r2SCAN run on In atom at a Σ9 [1-10] asymmetric tilt boundary with (111)/(-1-15) boundary planes in fcc Cu, Cu substitutional site, 3.4 Å off the boundary plane, 1 solute/1.00 nm² (remark: this method missed its lab check) finished: segregation energy from a substitutional site in bulk Cu (negative if bound) = -0.28 eV